First-principles data

r2SCAN gives LiMgCd6 (space group P-6m2) a C_abs/V of a small sphere in water (400–700 nm) of 6.6 μm²/μm³ and a C_abs/V of a small sphere in water (700–1350 nm) of 1.8 μm²/μm³. r2SCAN gives hexagonal ordered YTe0.25S0.75 (space group P63/mmc) an interband ε2 at 3 eV of 2.6 and an interband ε2 at 5 eV of 5.1. r2SCAN predicts that ScTaFe2 (space group P4/mmm) has an unsigned on-site spin magnetic moment (Fe, w/ SOC) of 0.78 μ_B. r2SCAN predicts that hexagonal Nb3PSe3 (space group P63/m) has a position of the reflectivity dip of 400 nm and a reflectivity at the dip of 30 %. r2SCAN gives orthorhombic La3NiCu2 (space group Pnma) an average Bader charge of La of 1.10 e, an average Bader charge of Ni of -1.00 e and an average Bader charge of Cu of -1.15 e. HSE06 predicts that triclinic Pd(AsF6)2 (space group P-1) has a calculated band gap of 4.29 eV. r2SCAN+rVV10 predicts that triclinic C16H16ClNO2 (space group P-1) has an energy spacing of the two uppermost valence bands of 0.06 eV. r2SCAN gives trigonal Ca2Ag6In (space group P-3m1) a C_abs/V of a small sphere in water (400–700 nm) of 28 μm²/μm³ and a C_abs/V of a small sphere in water (700–1350 nm) of 3.0 μm²/μm³.